- HfO2(-111) (monoclinic phase, bare surface), reaction Hf* + GeCl4(g) → [1 Ge in Hf's place]* + HfCl4(g) at a top Hf atom (originally bonded to 6 O), 1.31 nm² cell: r²SCAN+rVV10 (remark: not checked against measurements) ΔE_conv 2.46 eV